According to TM, Fe_Ge in chalcopyrite zinc germanium diarsenide (1 out of 8) has a calculated energy gap between occupied and unoccupied states of 0.000 eV.
According to DFT (r2SCAN), a film, in (100) orientation, of SrMg2Ag4 (film thickness ~11 Å, plane indexed on the ordered lattice) (remark: doubtful) has a DOS within ~0.2 eV of EF of 0.426 states/eV per atom.
According to hybrid DFT (HSE06), a (100)-oriented surface of ScNi2Ge2 (I4/mmm) (3.9 Å thick layer) has a calculated E_gap of 0.0 eV.
At the SCAN level, CaHfNi2 (P4/mmm) (remark: doubtful: it includes the strain energy of another functional's geometry) shows a formation energy from the elements of -0.3 eV per atom.
At the DFT (r2SCAN) level, neutral Cu_Mg in MgAu5Cu4 (P4/mmm) (supercell size: 40 atoms) shows a DOS within ~0.4 eV of EF of 0.278 states/eV per atom.
At the TASK level, a (100)-oriented surface of KCaAs (P4/nmm) (7.6 Å thick layer) shows a CBM depth below vacuum of 0.7 eV.
According to DFT (LDA), the (11-20) surface of NiBiTe (P3m1) (4.0 Å film) has a calculated E_gap of 0.0 eV.
At the DFT (PBEsol) level, Ga substituting for Co (next to 7 Si) in Ru3Co5Si8 (R3) (1 in 10) shows a DOS within ~0.4 eV of EF of 0.470 states/eV per atom and a maximum atom-resolved spin moment of 0.000 Bohr magnetons.
According to DFT (r2SCAN), a (001)-oriented surface of ZrB12 (zirconium dodecaboride) (Fm-3m) (3.7 Å thick layer) has a ⟨dNN⟩ of 1.742 angstrom, a film thickness (nucleus to nucleus) of 2.465 angstrom and a minimum distance between any two atoms of 1.647 angstrom.
At the DFT (PBEsol) level, Hf_La in LaPd4Al (Cmmm) (1 out of 6) shows a substitution energy of 1.7 eV.
According to r2SCAN+SOC, LaIr2GaGe (P4/nmm) has a DOS within ~0.4 eV of EF of 0.532 states/eV per atom.
According to DFT (PBEsol), a neutral Ga vacancy (site 1 of 7) in Ga7PSb6 (P1) (28-atom cell, from the pure elements) has an E_form of 2.2 eV.
At the DFT (r2SCAN) level, AgSnSiP3 (P1) shows a Hill shear modulus of 35.43 GPa, a polycrystalline Young's modulus (Hill) of 92.21 GPa, a Poisson's ratio (Voigt–Reuss–Hill average) of 0.301, a longitudinal acoustic velocity (polycrystalline average) of 5.328 km/s, a S-wave velocity of the polycrystalline material of 2.842 km/s and an elastic Debye temperature θD of 337.7 K.
According to DFT (r2SCAN), neutral V_Si (next to 1 Mo, 1 Nb, 5 Si and 3 W) in Nb2WMoSi8 (Cmm2) (supercell size: 36 atoms) has an avg. 1NN radial relaxation around the defect (+ outward, − inward) of -0.001 angstrom and a largest host-atom relaxation distance of 0.153 angstrom.
At the PET-OMat-S (machine-learned potential) level, Co5NiGa6 (Cmmm) shows an average volume per atom of 12 Å³/atom.
At the r2SCAN+SOC level, neutral V_Ba in Ba2As (Fm-3m) (supercell size: 24 atoms) shows a DOS within ~0.4 eV of EF of 0.601 states/eV per atom.
At the r2SCAN+SOC level, Ga_Si (site 1 of 4) in ordered Sn0.1Si0.4Ge0.5 (R3m) (1 out of 16) shows a DOS within ~0.4 eV of EF of 0.085 states/eV per atom.
According to DFT (LDA), the (11-20) surface of TiCrC (R3m) (8.9 Å film) (remark: doubtful: it includes the strain energy of another functional's geometry) has a surface energy of 3.2 J/m^2.
According to HISS+SOC, HfTaGe (P4/nmm) has a calculated E_gap of 0.0 eV.
According to hybrid DFT (HSE06), a neutral Au-on-Se antisite (next to 2 Cr and 1 Se) in CrAuSe4 (P2/m) (24-atom cell, from the pure elements) (remark: doubtful: it includes the strain energy of another functional's geometry) has an E_form of 1.4 eV.
At the DFT (PBEsol) level, a (101)-oriented surface of Ti5WCo4 (P4/mmm) (11.8 Å thick layer) shows a work function of 4.2 eV.
At the N12 level, HfWSi (Pnma) shows a DOS within ~0.4 eV of EF of 0.409 states/eV per atom.
At the PET-OMat-S (machine-learned potential) level, P_S (next to 5 Pb and 1 Sn) in Pb3Sn2S3Te2 (Cm) (1 out of 9) shows a substitution energy of 1.3 eV.
At the DFT (LDA) level, Ba2SrS3 (Immm) shows a calculated smallest valence-to-conduction band gap at the same k-point of 2.183 eV.